DFT results

We ran r2SCAN+rVV10 with HSE06 band edges on an O-site vacancy in orthorhombic AgVO3·H2O [Pnma, no. 62] (4c (0.45, 0.25, 0.84)) and found that its unpaired electrons (charge +2) is 0.00, its unpaired electrons (charge +1) is 1, its unpaired electrons (charge 0) is 0.00, its unpaired electrons (charge -1) is 1 and its unpaired electrons (charge -2) is 0.00. When W on Nb's site in AgCu2NbSe4 [P-42m] is calculated with r2SCAN+rVV10 with HSE06 band edges, the unpaired electrons (charge +1) is 0.00, the unpaired electrons (charge 0) is 1 and the unpaired electrons (charge -1) is 2. When Al on Sn's site in 1T-SnSe2 [P-3m1] is calculated with r2SCAN+rVV10 with HSE06 band edges, the unpaired electrons (charge +1) is 0.00, the unpaired electrons (charge 0) is 1 and the unpaired electrons (charge -1) is 0.00. We ran r2SCAN with HSE06 band edges on Si on Ga's site in AgZn3GaS5 [P1] (site 1a at 0.51 0.73 0.2) and found that its unpaired electrons (charge +1) is 0.00, its unpaired electrons (charge 0) is 1 and its unpaired electrons (charge -1) is 0.00.